Task: estimate the rev-vdW-DF2 result for the surface reaction IrF6_ads → IrF5_ads + F_ads on Ir(111) with 15.5 × 10¹⁴ cm⁻² of preadsorbed Zn (surface cell area 1.03 nm²).
Answer: TS Ir···F distance (bond cleavage) 2.90 Å, rigid-slab imaginary frequency at the first-order saddle point, given as a positive number 114 cm⁻¹, Q_ads^TS (Bader, net) -2.12 e and ΔZPE‡ (forward) -0.02 eV